orthorhombic ordered Al0.8In0.2P0.4Sb0.6 in #44 was studied in rSCAN (remark: doubtful: it includes the strain energy of another functional's geometry), where its energy of mixing from In5P2Sb3 and Al5P2Sb3 in the Imm2 structure equals 13.37 meV/atom.